[r2SCAN+rVV10] adsorbate-free CoSi₂(111) cut to expose an intact Si-Co-Si sandwich layer, surface Si atom (bonded to 3 Co and 3 Si, and to N of the adsorbate; level with the adsorbate-free surface's top heavy atom) beside intact adsorbed HNMe2, surface coverage 0.91 nm⁻²: shortest bond length Si-Co = 2.27 Å, longest bond length Si-Co = 2.29 Å, shortest bond length Si-Si = 2.59 Å, longest bond length Si-Si = 2.60 Å, bond length Si-N (to the adsorbate) = 1.98 Å